Computed values

We ran HISS + one-dimensional multiphonon theory with HSE06 coupling on a C-site vacancy neighboring a substitutional Ge impurity at the Si site in 4H-silicon carbide (on the hexagonal site of Si and the quasi-cubic site of C, magnetic moment 0 μB at charge 0 and 1 μB at charge -1, metastable configuration at charge -1) (remark: from an extrapolated curve; such values missed their lab check badly, and real capture can be far faster) and found that its direct non-radiative multiphonon capture cross-section for electrons at room temperature, defect initially in charge state 0 is 3.5e-16 cm².